Calculated properties

At the HSE06 (partly with r²SCAN force constants) + T-matrix and Boltzmann transport level, a Sb substitutional on C (Sb_C) in 4H-SiC (4H phase, 1×10²⁰ cm⁻³ defects on C h sites, charge state +1, without free-carrier scattering, orientationally averaged) (remark: the same calculation in r2SCAN missed its lab check on dopants that give free carriers; from a small supercell, whose images affect the defect strongly) shows a κ_lat at 300 K with the defects modeled as pure mass disorder of 162 W m-1 K-1. At the r²SCAN + T-matrix and Boltzmann transport level, an Al substitutional on Ga (Al_Ga) in wurtzite GaN (P63mc) (uncharged defects, concentration 1×10^20 cm^-3) (remark: this method missed its lab check) shows a κ_L (⊥ c, 300 K) of 175 W m-1 K-1 and a κ_ph(300 K) along c of 170 W m-1 K-1. At the HSE06 (partly with r²SCAN force constants) + T-matrix and Boltzmann transport level, a B substitutional on Al (B_Al) in 2H-AlN (direction-averaged value for charge-neutral defects) (remark: the same calculation in r2SCAN missed its lab check) shows a phonon thermal conductivity at 300 K and a defect density of 1 × 10¹⁷ cm⁻³ of 340 W m-1 K-1, a lattice component of the thermal conductivity at 300 K with 1 × 10¹⁸ defects per cm³ of 339 W m-1 K-1, a phonon contribution to the thermal conductivity at 300 K with 1 × 10¹⁹ defects per cm³ of 327 W m-1 K-1, a lattice thermal conductivity (LTC) with 1 × 10^20 defects/cm^3 at T = 300 K of 257 W m-1 K-1 and a lattice thermal conductivity at 300 K for a defect concentration of 1 × 10²¹ cm⁻³ of 133 W m-1 K-1. According to r²SCAN + T-matrix and Boltzmann transport, an Au substitutional on In (Au_In) in ZnInGaO4 (zinc indium gallium oxide) (R3m) (ordered host, defect charge +2, defect density 1E20/cm³, carrier scattering of phonons omitted, direction-averaged) (remark: this method missed its lab check on dopants that give free carriers; the defect's scattering is probably a little low; the change in the bonds probably reaches beyond the atoms calculated; the real, disordered material conducts heat much less well) has a lattice thermal conductivity κ_L at 300 K for a boundary mean free path of 20 nm of 5.05 W m-1 K-1, a lattice thermal conductivity κ_L at 300 K for a boundary mean free path of 100 nm of 8.61 W m-1 K-1 and a lattice thermal conductivity κ_L at 300 K for a boundary mean free path of 1000 nm of 14.5 W m-1 K-1. According to r²SCAN + T-matrix and Boltzmann transport, V on In's site in bixbyite In2O3 (Ia-3) (C2-symmetric In site, charge +2, no free-carrier scattering) (remark: this method missed its lab check on dopants that give free carriers; the defect's scattering is probably a little low) has a phonon thermal conductivity at 300 K and a defect density of 1 × 10¹⁷ cm⁻³ of 13.4 W m-1 K-1, a lattice component of the thermal conductivity at 300 K with 1 × 10¹⁸ defects per cm³ of 13.4 W m-1 K-1, a phonon contribution to the thermal conductivity at 300 K with 1 × 10¹⁹ defects per cm³ of 13.1 W m-1 K-1, a lattice thermal conductivity (LTC) with 1 × 10^20 defects/cm^3 at T = 300 K of 11.3 W m-1 K-1 and a lattice thermal conductivity at 300 K for a defect concentration of 1 × 10²¹ cm⁻³ of 6.84 W m-1 K-1. At the r²SCAN + T-matrix and Boltzmann transport level, a F substitutional on O (F_O) in m-HfO2 (threefold-coordinated O site, +1 charge state, free-carrier scattering neglected, defect concentration 1×10²⁰ cm⁻³, directionally averaged) (remark: this method missed its lab check on dopants that give free carriers; the defect's scattering is probably a little low; the host's anharmonic force constants fit less well than usual) shows a lattice thermal conductivity κ_L at 300 K for a boundary mean free path of 20 nm of 5.20 W m-1 K-1, a lattice thermal conductivity κ_L at 300 K for a boundary mean free path of 100 nm of 8.10 W m-1 K-1 and a lattice thermal conductivity κ_L at 300 K for a boundary mean free path of 1000 nm of 11.2 W m-1 K-1. According to r²SCAN + T-matrix and Boltzmann transport, As on O's site in MgO (Fm-3m) (neutral, 1 unpaired electron, 1e20 defects/cm³) (remark: this method missed its lab check; leaves out scattering by the defect's spin or reorientation) has a lattice thermal conductivity κ_L at 300 K for a boundary mean free path of 20 nm of 14.0 W m-1 K-1, a lattice thermal conductivity κ_L at 300 K for a boundary mean free path of 100 nm of 20.1 W m-1 K-1 and a lattice thermal conductivity κ_L at 300 K for a boundary mean free path of 1000 nm of 26.0 W m-1 K-1. According to HSE06 (partly with r²SCAN force constants) + T-matrix and Boltzmann transport, a Mo substitutional on B (Mo_B) in c-BAs (net charge -1 per defect, number density 1 x 10^20/cm^3, scattering by free charge carriers excluded) (remark: the same calculation in r2SCAN missed its lab check on dopants that give free carriers; from a small supercell, whose images affect the defect strongly) has a κ_lat at 300 K with the defects modeled as pure mass disorder of 185 W m-1 K-1 and a phonon thermal conductivity at 300 K with defect-induced force-constant changes but no mass difference of 165 W m-1 K-1.